According to LAK on r2SCAN geometries, P-4m2 Si₃Ge with 2.5×10²⁰ Bi atoms/cm³ occupying 0.694% of the Si positions (ordered alloy, periodic array of neutral dopants, site beside 2 Si and 2 Ge, at the undoped r2SCAN lattice, site symmetry mm2, no spin-orbit coupling) (remark: not checked against measurements; another form is close in energy, and other methods may prefer it) has an energy of the conduction valley at 0.33 of the way from Γ to Z relative to the band edge (undoped host) of 0.156 eV and a change on doping in the energy of the conduction valley at 0.33 of the way from Γ to Z relative to the band edge of -0.023 eV.

At the HSE06 on r2SCAN geometries level, an O atom (bonded to 1 In, 1 Ga and 1 Zn; 3.19 Å from the defect) at an O vacancy (charge 0; the missing O was bonded to 1 Ga and 2 Zn; nearest metals Ga at 1.6 Å, Zn at 1.7 Å, Zn at 2.1 Å, Zn at 2.9 Å and Ga at 3.0 Å) in InGaZnO₄ (amorphous, low density, 5.24 g/cm³) (remark: such values missed their lab check; a learned potential made the glass; includes a lasting rearrangement of the glass) shows a ¹⁷O QCC (C_Q) of 4.33 MHz.

According to GGA-PBEsol, Ru_6/β-Si₃N₄(101̄0) with surface NH₂ and NH densities of 4.5 and 4.5 nm⁻², respectively (most stable structure located, not reacted with the substrate) (remark: the same calculation in r2SCAN+rVV10 missed its lab check; rests on an intact structure that is metastable against reacting with the surface) has an energy cost of dividing into two surface-bound clusters with 3 and 3 atoms of 6.46 eV.

According to r²SCAN, an In atom (bonded to 4 O; 3.25 Å from the defect) at interstitial H (charge -1; as a hydroxyl; nearest metals Zn at 2.5 Å, In at 2.6 Å, Zn at 2.6 Å, Zn at 2.9 Å and Zn at 3.0 Å) in amorphous In-Ga-Zn-O (In:Ga:Zn = 1:1:2) (remark: not checked against measurements; a learned potential made the glass; it may ionize in a larger cell; metals trap two of the electrons, and in HSE06 such forms are almost never as stable as charge +1; includes a lasting rearrangement of the glass; without the cell's charged background, about 0.2 eV higher per unit of positive charge; with the core hole its sign may differ) has an In 1s binding energy shift in the initial-state approximation, relative to the In mean in the pristine film of 0.09 eV and an initial-state In 1s core-level binding energy shift relative to the same atom in the defect-free structure of 0.01 eV.

At the PBEsol on rescaled r2SCAN geometries (VASP) level, B substituting for Ga at an intrinsic stacking fault (ISF) on (111) in GaP (gallium phosphide) [F4̄3m] (q = 0) (remark: not checked against measurements) shows a ΔE_seg (site adjacent to the fault plane, nearest position, negative = segregation favored) of 0.040 eV and a segregation energy at the lowest-energy site near the fault (negative = bound) of -0.010 eV.

At the optB88-vdW//rev-vdW-DF2 level, O* + NH₂* → OH* + NH* on Al-terminated Al₃Ti(110) (remark: not checked against measurements) shows a surface reaction energy ΔE, each adsorbate in its own cell of 0.58 eV.

At the transition-state theory with Eckart tunneling on PW6B95-D3(BJ)//ωB97X-D3(BJ) level, the gas-phase reaction WCl5 + SiH(NH2)3 → WHCl4 + SiCl(NH2)3 (second reactant: a molecular model of a hydride on nitride; surface modeled: silicon nitride) (remark: not checked against measurements; another of the model's groups binds in the highest saddle, which may lie too low; overstated, as the saddle lies below the reactants; strong spin-orbit coupling is left out) shows a log10 k_HPL at 100 °C (k in cm³/molecule/s) of -17.0, a log10 k_HPL at 200 °C (k in cm³/molecule/s) of -16.9, a log10 k_HPL at 300 °C (k in cm³/molecule/s) of -16.8 and a log10 k_HPL at 400 °C (k in cm³/molecule/s) of -16.7.

According to PBEsol on HSE06 geometries, a defect pair of Au at a substitutional site and a C interstitial defect (Au_Si–Cᵢ) in diamond cubic Si [Fd3̄m] (charge 0, spin 3/2, about Cs symmetry, nucleus: Si with 4 Si at 2.32 to 2.36 Å, 3.39 Å from the atom with the most spin, mean of 2 alike) (remark: a state with opposed spins is lower; the ground state is unsure; not a gapped ground state in this method) has a Voronoi spin population of the atom of 0.073 electrons.

According to r2SCAN with HSE06 band edges, interstitial As in Pb2ZrTiO6 [R3m] (in the growth that favours it most, with chemical potentials relative to the elements of -0.07 eV for As) (remark: a lower state may be missing; the guest may have taken a host atom's site; not checked against measurements) has an E_f(q = -3, E_F = E_VBM) of 12.93 eV.

According to r²SCAN, InGaZnO₄:Ge (R3m, 11.1% substitution on the Ga site, [Ge] = 1.4×10²¹ cm⁻³) (crystalline, Ga and Zn in distinct layers, ordered neutral dopants, lattice constants fixed at pristine r2SCAN values, SOC neglected) (remark: not checked against measurements) has a zone-folding-corrected Fermi velocity ratio v_F(doped)/v_F(undoped band) of 1.01, a spectral weight of the unfolded band at the Fermi surface of 97 %, a Ge band character at E_F of 3.7 % and a projected weight of the undoped band on the atom to be replaced, at the Fermi surface of 1.8 %.

At the transition-state theory on rev-vdW-DF2//r2SCAN+rVV10 level, acetone adsorbed on amorphous SiO₂ with a methylated surface, used as a model of SiOCH, having 2.8 Si-CH₃ and 1.4 OH per square nanometer (1.45 nm² periodic slab model) (remark: not checked against measurements; one patch of a glass that a learned potential made; the slab may have a lower form) shows an Arrhenius desorption activation energy of the intact molecule at 250 °C of 0.68 eV, a log10 of the rate coefficient for molecular desorption in s⁻¹ at 150 °C of 8.7, a log10 of the rate coefficient for molecular desorption in s⁻¹ at 250 °C of 10.2, a log10 of the rate coefficient for molecular desorption in s⁻¹ at 350 °C of 11.3 and a log10 of the rate coefficient for molecular desorption in s⁻¹ at 450 °C of 12.0.

At the PBEsol on rescaled r2SCAN geometries level, a free-standing 0.41 nm diameter [110] nanowire of TaP [I41md] (4 atoms per repeat, as Ta2P2) (remark: not checked against measurements) shows a per-atom excess energy E_exc vs. bulk (0 K) of 2.218 eV atom⁻¹ and an energy relative to bulk, normalised to the nominal surface area (T = 0 K) of 2.36 J m-2.

At the HSE06-D3(BJ)//r2SCAN+rVV10 level, the reaction O-H* + O-AlMeCl* → (O)2AlCl* + CH4 (later ligand exchange; following O-H* + AlMe2Cl → O-AlMeCl* + CH4; the grafted Al is bonded to one O and two OH of the surface) on α-Al₂O₃(0001), hydroxylated, 15.3 bridging OH groups/nm² (1.37 nm² simulation cell) (remark: r2SCAN+rVV10 missed its lab check on barriers) shows an activation energy barrier (E_a) of 0.60 eV and a backward barrier from the adsorbed products of 2.07 eV.

According to r²SCAN, A7 P (remark: without dispersion, so weakly bound layers or chains may lie too far apart) has an a-axis length of the hexagonal cell of 3.466 Å and a cell dimension c referred to hexagonal axes of 9.285 Å.

According to r2SCAN-D4//ωB97X-D3(BJ), the reaction Si₂F₆(g) + e⁻ → SiF₃SiF₂⁺(g) + F⁻(g) + e⁻ (parent molecule: hexafluorodisilane) (remark: not checked against measurements) has a minimum energy thermochemically required for the reaction at 0 K of 11.76 eV.

At the r2SCAN+rVV10//rev-vdW-DF2 level, the reaction C2* → 2 C* on Si-terminated HfSi(210) (axes b < c < a) (remark: not checked against measurements; the surface itself rearranges) shows a surface reaction energy ΔE, each adsorbate in its own cell of 1.53 eV.

At the optB88-vdW//rev-vdW-DF2 level, SiH₃I* decomposition to SiH₂I* + H* on the Si termination of C49-TiSi₂(021) in the a < c < b cell setting (remark: not checked against measurements) shows a surface reaction energy ΔE, each adsorbate in its own cell of -1.08 eV.

According to scalar-relativistic r2SCAN, an isolated pair of neutral Be and Na atoms (lowest electronic state found, relative to the separate atoms) (remark: not checked against measurements) has a pair potential V(r) at r = 0.25 Å of 708.4 eV, a pair potential V(r) at r = 0.3 Å of 498.1 eV, a pair potential V(r) at r = 0.35 Å of 371.9 eV, a pair potential V(r) at r = 0.4 Å of 280.9 eV, a pair potential V(r) at r = 0.45 Å of 211.4 eV and a pair potential V(r) at r = 0.5 Å of 159.2 eV.

At the ωB97M-V/C-PCM//B3LYP-D4 level, the Si–Si bond-breaking reaction between HF₂⁻ and SiH₂(OH)-Si(SiH₃)₂GeH₃, a cluster model for SiGe, in water (associative pathway, 3 additional explicit waters, etchant concentration 1 mol/L) (remark: this method missed its lab check) shows a fourth transition-state free energy with respect to infinitely separated reactants (hydrogen transfer, 25 °C) of 31.2 kJ/mol and a G_rel of the product complex (25 °C, reference: infinitely separated reactants) of -86.6 kJ/mol.

At the HSE level, P on Si's site next to a vacancy of Si in 4H-SiC [P63mc] (4H polytype, charge 0, spin 3/2, on the hexagonal site of Si and the quasi-cubic site of Si, about Cs symmetry, nucleus: C with 3 Si at 1.83 to 1.84 Å, with the most spin) shows an isotropic ¹³C hyperfine coupling constant of 41.1 MHz, a ¹³C anisotropic hyperfine parameter b (A∥ = a + 2b) of 19.7 MHz, a Voronoi spin population of the atom of 0.693 electrons, an atomic s spin population ρ_s (PAW sphere) of 0.029 electrons and a p contribution to the site's PAW-sphere spin magnetisation of 0.339 electrons.

At the r2SCAN+rVV10 level, epitaxial Cu strained to the in-plane lattice of Os(0001) (remark: this method missed its lab check on wetting) shows an incremental formation energy per atom of layer 1 vs. unstrained bulk metal (negative values indicate wetting) of -0.23 eV, an incremental formation energy per atom of layer 2 vs. unstrained bulk metal of 0.04 eV, an incremental formation energy per atom of layer 3 vs. unstrained bulk metal of 0.09 eV, a γ(1 ML/substrate) − γ(bare substrate), with μ_metal = E_bulk of -0.57 J m-2, a −E_ads per atom for the first monolayer, relative to free atoms (positive = bound) of 4.37 eV and an energy per film atom to move the first monolayer from on top of the substrate to just below its top layer of 1.11 eV.

At the harmonic transition-state theory on RPBE//rev-vdW-DF2 level, the reaction SiHOCH(CH2N(CH3)2)(CH3)* → dmap* + SiH* on Ni/Si-terminated NiSi(010) (axes b < a < c) (dmap: 1-dimethylamino-2-propoxide) shows a 200 °C forward rate constant, log10(k/s⁻¹) of 10.4, a 300 °C forward rate constant, log10(k/s⁻¹) of 10.7, a 400 °C forward rate constant, log10(k/s⁻¹) of 11.0 and a log10(k_rev/s⁻¹) at 300 °C, per site at unit coverages of 6.4.

At the r2SCAN-D4/SMD//B3LYP-D4 with no outer waters level, the aqueous conversion of [FeF3(H2O)3] (octahedral, sextet) to [FeF3(H2O)2] (trigonal bipyramidal, sextet) (H₂O(l) used to balance the equation) (remark: not checked against measurements) shows a standard ΔG at 25 °C of 8.9 kJ/mol.

According to LAK with a full core hole on r2SCAN geometries, an O atom (neighbours Zn at 1.98 Å (which has 5 O), Ga at 2.01 Å (5 O), In at 2.18 Å (5 O), In at 2.25 Å (5 O); 2.79 Å from the defect) at an O vacancy (charge +2; the missing O was bonded to 3 In; nearest metals In at 2.3 Å, In at 2.5 Å, In at 2.7 Å, Ga at 3.3 Å and Ga at 3.9 Å) in amorphous In-Ga-Zn oxide (In:Ga:Zn = 1:2:1) (1 eV broadening, energy scale calibrated to ZnO's measured peak) (remark: not checked against measurements; a learned potential made the glass) has a maximum cross-section σ_max of the 1st of 5 O K-edge absorption peaks of 0.84 Mb, a peak absorption cross section at the oxygen K edge (2nd peak out of 5) of 0.86 Mb, an absolute height of the 3rd of 5 oxygen K-edge absorption peaks of 0.53 Mb, an oxygen K-edge X-ray absorption cross section at peak 4 of 5 of 0.54 Mb and an oxygen K-edge X-ray absorption cross section at peak 5 of 5 of 0.45 Mb.

At the B3LYP-D4/C-PCM level, aqueous acid attack by H₃O⁺ on cluster-modeled GeO₂ (Ge(OH)₂F-OGe(OH)₃) with hydrolytic Ge-O bond rupture (associative pathway, 3 additional explicit waters, etchant concentration 1 mol/L) (remark: this method missed its lab check; probably too high, as the hydronium must stay beside the bond) shows a rise in G at 25 °C evaluated between the same two points as the ωB97M-V barrier of 35.8 kJ/mol.

According to RPBE, cobalt at the Σ19 (331)[11̄0] symmetric tilt grain boundary in face-centered cubic copper (Γ = 1/1.11 atoms/nm²) (remark: the same calculation in r2SCAN missed its lab check) has a segregation energy at the preferred site with respect to the substitutional position in bulk Cu (negative = exothermic) of 0.02 eV.

At the r2SCAN on HSE06 geometries level, Ga on the N site (Ga_N) in wurtzite GaN [P6₃mc] (charge 0, spin 1, about C3v symmetry, nucleus: Ga with 3 N at 1.96 to 1.97 Å and 1 Ga at 2.22 Å, 2.22 Å from the atom with the most spin) (remark: the isotropic part lacks core polarization; in a test radical the isotropic part was over 25% off the all-electron value) shows an A_iso(⁶⁹Ga) of -72.0 MHz and a dipolar hyperfine coupling T(⁶⁹Ga) (A∥ = A_iso + 2T) of -1.40 MHz.

At the ωB97M-V/C-PCM//B3LYP-D4 level, the H₂O + Si(OH)₃(SnH₃) reaction yielding Si(OH)₄ + SnH₄ in water (undissociated species, c = 1 mol/L, pure H2O as implicit solvent only) (remark: checked against only a few measurements) shows a ΔG_rxn at 25 °C of -111.6 kJ/mol.

At the r2SCAN+SOC + Boltzmann transport level, T1-Mo₅Si₃ (remark: the same calculation in r2SCAN missed its lab check; the mean free path is too short for Boltzmann transport to be reliable) shows a ρ_ph along the a axis at 673 K of 104 μΩ-cm, a phonon-limited electrical resistivity along c at 673 K of 121 μΩ-cm and an average electrical resistivity over crystal directions at 673 K, phonon scattering only of 109 μΩ-cm.

According to r2SCAN on r2SCAN+rVV10 geometries, an O atom (in C4H10AlO; bonded to C and Al, and to W of the surface) of reacted AlMe2(OiPr) (split into C4H10AlO (on W) and CH3 (on W)) on clean (110) surface of tungsten (surface coverage 0.88 nm⁻²) (remark: other products may be lower) has a net Bader charge of the oxygen atom in the ground state of -1.36 e, a Q_Bader of O (final state, incl. core-hole charge) of -0.83 e and a Bader electrons gained by the adsorbate upon core-hole creation (overestimates the charge transfer) of 0.64.

At the transition-state theory on rev-vdW-DF2//r2SCAN+rVV10 level, the reaction MoO2Cl2 → MoO2Cl2* (between the inhibitors) at a full inhibitor layer of pivalic acid (bound by tBuCOOH → C5H9O2* + ½ H2; 3.9 per nm²), less one molecule per cell, on clean TiN(100) (10 Pa gas pressure, 1.78 nm² cell) (remark: not checked against measurements; from a constrained structure, not a true saddle; the adsorbed precursor is ionized, so this holds only at about one per cell; the top may be a constrained point on the way into the layer; with estimated vibrations) shows an activation energy for reaction out of the adsorbed state from the Arrhenius equation at 400 °C of 0.55 eV and a log10(k/s⁻¹) from the adsorbed state at 400 °C of 6.8.

At the rev-vdW-DF2//r2SCAN+rVV10 level, the reaction O(surface) + H2S(g) → S(surface) + H2O(g) on initially bare bixbyite In2O3(111), after replacing 5.1 O per nm² by S (1.78 nm² cell) (remark: not checked against measurements) shows a mean differential reaction energy over the range from zero to this coverage of -0.97 eV and a mean ΔE_rxn from 3.4 nm⁻² up to this coverage of -0.66 eV.